Calculated properties

Crystal; System; Theory; Intrinsic activation energy of the surface step, from the adsorbed reactant [eV]
dissociation of adsorbed MoO₂Cl₂ into adsorbed MoO₂Cl and Cl on CH₃-precovered Mo(110) (3.6 CH₃ per nm²); supercell area of 1.12 nm²; RPBE//rev-vdW-DF2; 0.62